{"formula": "Pt₂BiTe₃", "sg": "No. 164", "case": "species: Te", "xc": "r2SCAN+rVV10", "mean energy to give off all its Te as a solid [eV per Te atom]": 0.61, "releasable Te content by mass [%]": 39.0}